Computed values

Formula & System & Theory & Remark & Result \\
\hline
low quartz (silicon dioxide) & substitutional Zr on the Si site paired with substitutional As on the Si site, net magnetization 1 μB (q = 0), 0 μB (q = -1) & HSE06 + one-dimensional multiphonon theory & one charge is never the lowest (negative U); such values missed their lab check badly, and real capture can be far faster & electron capture cross-section σ$_n$ at 300 K via direct multiphonon emission, defect charge q = 0 before capture 8e-20 cm²; electron capture cross-section σ$_n$ at 150 K via direct multiphonon emission, defect charge q = 0 before capture 7.1e-21 cm²; electron capture cross-section σ$_n$ at 450 K via direct multiphonon emission, defect charge q = 0 before capture 5.8e-19 cm²; electron capture coefficient C$_n$ at 300 K by direct multiphonon capture, initial charge state 0 1.3e-12 cm³/s; E$_σ$ for electron capture near 300 K, initial charge state q = 0 0.12 eV \\
bixbyite indium sesquioxide & substitutional N on the O site paired with substitutional Hf on the In site, charge 0, on the In site with 6 O at 2.13 to 2.23 Å, atom: N with 1 Hf at 2.07 Å and 3 In at 2.13 to 2.20 Å, part of the defect & PBEsol ΔSCF on r2SCAN geometries & such values missed their lab check & N 1s core-level shift with respect to N_O in the -1 charge state 0.36 eV \\
reaction AlCl3* → AlCl2* + Cl* on Al-terminated RuAl(100) precovered with 1.9 dmbd per nm² & 1.61 nm² cell, dmbd: 2,3-dimethylbutadiene & rev-vdW-DF2 & this method missed its lab check on clean surfaces' barriers; the saddle has no imaginary mode on a rigid slab; the layer rearranges into a higher form than its reference, and a lower one may exist & activation barrier relative to the adsorbed reactant 1.05 eV; saddle-point energy with respect to the gaseous reactant -1.45 eV \\
fragmentation of adsorbed Ni(CO)$_4$ into Ni(CO)$_3$ and CO adspecies on Al-terminated Ni$_2$Al$_3$(10$\bar{1}$1) & - & rev-vdW-DF2 & - & Ni–C distance in the transition state, breaking bond 2.79 Å; absolute value of the transition-state imaginary frequency, frozen slab 38 cm⁻¹; net QTAIM charge on the adsorbate in the transition state -6.00 e; ΔZPE‡ (forward) -0.03 eV \\
orthorhombic Pmc2₁ MgZnO$_2$ with Hf at 2.6×10²¹ cm⁻³ on 12.5% of Mg sites & ordered alloy, neutral dopants (periodic supercell), pristine r2SCAN lattice, site symmetry C$_s$, spin-orbit coupling excluded & r2SCAN & not checked against measurements; the host is distorted throughout the cell; one dopant per cell can't show mixed charge states & free carriers per dopant in the host bands 0.00 \\
a-GaZnO (Ga:Zn = 1:5) & Ga atom (bonded to 4 O; 3.93 Å from the defect) at an O vacancy holding one H (charge -1; as H on metal; the missing O was bonded to 4 Zn; nearest metals Zn at 1.9 Å, Zn at 2.0 Å, Zn at 2.1 Å, Zn at 2.2 Å and Zn at 3.4 Å) & HSE06 on r2SCAN geometries & such values missed their lab check; a learned potential made the glass; it may ionize in a larger cell; metals trap two of the electrons, and in HSE06 such forms are almost never as stable as charge +1 & C_Q(⁷¹Ga) 13.3 MHz \\
gas-phase oxidative addition MoCp2 + GeH4 → MoH(GeH3)Cp2 & - & ωB97X-D3(BJ) & - & triplet-path activation entropy from the free reactants (298 K, 1 bar) -142.8 J/(mol K); zero-point component of ΔH‡ for the S = 1 pathway vs. separated reactants 5.6 kJ mol⁻¹ \\
pristine Ir(111) & O atom (bonded to N) of intact adsorbed Co(CO)3(NO), at a coverage of 0.98/nm² & r2SCAN ΔSCF on r2SCAN+rVV10 geometries & not checked against measurements; at best metastable, as a reacted form is lower & O 1s BE shift, initial-state part (adsorbate-free surface WF added, reference: O bonded to N in gas-phase Co(CO)$_3$(NO)) 0.80 eV \\